We ran PBE on RuPdGe2 (space group P21) (+2.4% biaxial strain in the (001) plane, other dimensions held) (remark: doubtful) and found that its density of states N(E) averaged over approximately E_F ± 0.2 eV is 0.216 states/eV per atom. We ran r²SCAN on Pt3PdSi4 (space group Pm) and found that its density of states N(E) averaged over approximately E_F ± 0.2 eV is 0.218 states/eV per atom. When tetragonal Ge2HfNbO6 (space group No. 107) (at a pressure of 6 GPa) is calculated with PBE, the density of states N(E) averaged over approximately E_F ± 0.2 eV is 0.271 states/eV per atom. We ran optB88-vdW on trigonal hafnium ditelluride (HfTe2) (space group No. 164) and found that its density of states N(E) averaged over approximately E_F ± 0.2 eV is 0.229 states/eV per atom and its Fermi-surface average of v_F is 4.068 10⁵ m/s.